Simulation summary

Task: estimate the r2SCAN+U shifted to the HSE06 gap result for Ruddlesden-Popper Sr3Fe2O6 in I4/mmm.
Answer: n(E ⊥ c) at 589 nm 2.12 and refractive index along the c axis at 589 nm 2.02

Q: What does r2SCAN+rVV10 shifted to the HSE06 gap give for C$_6$H$_{14}$Cl$_4$N$_4$ in Pnnm, #58?
A: The refractive index along the a axis at 589 nm is 1.81, the real part of the refractive index for E ∥ b at 589 nm is 1.71 and the refractive index along the c axis at 589 nm is 1.87.